Simulation summary

Ag<sub>2</sub>Cl<sub>6</sub>CuHg (space group P1) was studied in r²SCAN+rVV10, where its Cu spin moment magnitude (with SOC) equals 0.54 μB.

Within r²SCAN+rVV10, BaCeCuS<sub>2</sub>Te (space group Cmcm) is found to have an effective electron mass in the a direction of 0.44 m_e, an electron effective mass m<sub>e</sub>* along the c direction of 1.1 m_e and an electron effective mass along b of 1.7 m_e.

BaAgPdF6 (space group P1) was studied in r2SCAN meta-GGA, where its highest spin moment in any atom-centred sphere equals 0.60 μB.

Sr2SiF8 (space group C2/m) was studied in r2SCAN meta-GGA, where its nearest-neighbour Si–F distance equals 1.66 Å and its nearest-neighbour Sr–F distance equals 2.38 Å.